Computed values

RPBE//r²SCAN+rVV10 run on α-cristobalite SiO2(101) with 4.9 single silanols per nm², reaction La-O-H* + LaCp3 → La-O-La(C5H5)2* + CpH (next cycle's ligand exchange; following O-H* + LaCp3 → O-La(C5H5)2* + CpH and then O-La(C5H5)2* + H2O → O-La(C5H5)(OH)* + CpH and then O-La(C5H5)(OH)* + H2O → O-La(OH)2* + CpH; the grafted La is bonded to two O and two OH of the surface), 1.63 nm² cell (remark: r2SCAN+rVV10 missed its lab check on barriers; a higher saddle may lie on the way; the reference surface relaxed to a lower form; the starting fragment isn't quite the equation's) finished: activation barrier (from the adsorbed state) = 1.14 eV, transition-state energy (relative to the separated reactants) = 0.92 eV, reverse barrier (from the adsorbed products) = 0.72 eV